Calculated properties

formula & case & functional & remark & result \\
\hline
amorphous SiO$_{2}$ with a surface OH density of 4.1 nm⁻² & reaction O-H* + O-GeBr3* → (O)2GeBr2* + HBr (later ligand exchange; following O-H* + GeBr4 → O-GeBr3* + HBr; the grafted Ge is bonded to one O of the surface), 1.45 nm² cell & transition-state theory on rev-vdW-DF2//r²SCAN+rVV10 & r2SCAN+rVV10 missed its lab check on barriers; one patch of a glass that a learned potential made & log10 of the first-order rate constant for barrier crossing in 1/s at 100 °C -1.7; log10 of the first-order rate constant for barrier crossing in 1/s at 200 °C 1.2; log10 of the first-order rate constant for barrier crossing in 1/s at 300 °C 3.0; log10 of the first-order rate constant for barrier crossing in 1/s at 400 °C 4.3 \\
otherwise H-terminated Ge(110) & reaction GeH3* + H* → GeH2* + H2(g) (elimination from an adsorbed fragment; the group's H leaves with the other site's H) at two bonded surface atoms (Ge-GeH3 and Ge-H), 1.36 nm² cell & transition-state theory on HSE06-D3(BJ)//r²SCAN+rVV10 with a CCSD(T) cluster correction & not checked against measurements & log k (base 10, s⁻¹), 300 °C -6.0; log k (base 10, s⁻¹), 400 °C -3.1; log k (base 10, s⁻¹), 500 °C -1.0 \\